According to OFR2, Hf₃SnO₈ in P2 (remark: doubtful: it includes the strain energy of another functional's geometry) has an energy of mixing from SnO2 and HfO2 in the Pbcn structure of 9.626 meV/atom.

According to r2SCAN0, HfSnO₄ in Pnc2 (remark: doubtful: it includes the strain energy of another functional's geometry) has an energy of mixing from SnO2 and HfO2 in the Pbcn structure of 14.85 meV/atom.